Calculated properties

gas-phase reaction BMe2(Me-amd) → BMe(Me-amd) + Me, Me-amd: N,N'-dimethylacetamidinato / CCSD(T)//PBE0-D3(BJ) (remark: not checked against measurements) / DH_298 (bond dissociation enthalpy): 337.2 kJ/mol
gas-phase reaction Si(vinyl)(NMe2)3 → Si(NMe2)3 + vinyl / ωB97M-V//PBE0-D3(BJ) (remark: not checked against measurements) / DH_298 (bond dissociation enthalpy): 432.1 kJ/mol / Δ$_r$G (298 K, 1 bar): 374 kJ/mol / Δ$_r$G (500 K, 1 bar): 334 kJ/mol / Δ$_r$G (700 K, 1 bar): 295 kJ/mol
the gas-phase reaction Bi(NHtBu)3 → Bi(NHtBu)2 + NHtBu / PBE0-D3(BJ) (remark: not checked against measurements) / DH_298 (bond dissociation enthalpy): 212.9 kJ/mol / ΔrS(298 K, 1 bar): 208 J/(mol K)
gas-phase reaction GaCp → Ga + Cp / ωB97M(2)//PBE0-D3(BJ) (remark: not checked against measurements) / DH_298 (bond dissociation enthalpy): 364.5 kJ/mol
gas-phase reaction InMe2(OtBu) → InMe2 + OtBu / CCSD(T)//PBE0-D3(BJ) (remark: not checked against measurements) / DH_298 (bond dissociation enthalpy): 349.0 kJ/mol
gas-phase reaction TaF4(SH) → TaF4 + SH / CCSD(T)//PBE0-D3(BJ) (remark: not checked against measurements) / DH_298 (bond dissociation enthalpy): 328.2 kJ/mol
gas-phase reaction Ge(hfac)2 → Ge(hfac) + hfac, hfac: hexafluoroacetylacetonato / ωB97M(2)//PBE0-D3(BJ) (remark: not checked against measurements) / DH_298 (bond dissociation enthalpy): 325.1 kJ/mol
gas-phase reaction Zn(iPrCp)2 → Zn(iPrCp) + iPrCp / CCSD(T)//PBE0-D3(BJ) (remark: not checked against measurements) / DH_298 (bond dissociation enthalpy): 266.1 kJ/mol
gas-phase reaction ReCp(CO)2(SMe2) → ReCp(CO)2 + Me2S / ωB97M-V//PBE0-D3(BJ) (remark: not checked against measurements) / DH_298 (bond dissociation enthalpy): 200.7 kJ/mol / Δ$_r$G (298 K, 1 bar): 149 kJ/mol / Δ$_r$G (500 K, 1 bar): 112 kJ/mol / Δ$_r$G (700 K, 1 bar): 76 kJ/mol
the gas-phase reaction SeMe → Se + Me / ωB97M-V//PBE0-D3(BJ) / DH_298 (bond dissociation enthalpy): 264.2 kJ/mol / Δ$_r$G (298 K, 1 bar): 229 kJ/mol / Δ$_r$G (500 K, 1 bar): 205 kJ/mol / Δ$_r$G (700 K, 1 bar): 180 kJ/mol
gas-phase reaction RuO2 → RuO + O / ωB97M(2)//PBE0-D3(BJ) (remark: not checked against measurements; far from the other functionals; spin-orbit coupling is treated only roughly) / DH_298 (bond dissociation enthalpy): 569.2 kJ/mol
the gas-phase reaction BiCl2(hmds) → BiCl2 + hmds, hmds: bis(trimethylsilyl)amido / PBE0-D3(BJ) (remark: not checked against measurements) / DH_298 (bond dissociation enthalpy): 257.4 kJ/mol / ΔrS(298 K, 1 bar): 217 J/(mol K)